Calculated properties

Calculations on a Zr_{B} center in zinc-blende boron arsenide (charge +1, Zr relaxed off the site) with HSE06 (partly with r²SCAN force constants) + T-matrix (remark: not checked against measurements; from a small supercell, whose images affect the defect strongly) yield a frequency of resonant phonon scattering of 3.3 THz.